DFT results

| compound | space group | functional | remark | energy of formation [eV/atom] |
|---|---|---|---|---|
| Ge1 Si3 Sn2 | P3m1, no. 156 | rev-vdW-DF2 | doubtful: it includes the strain energy of another functional's geometry | 0.19 |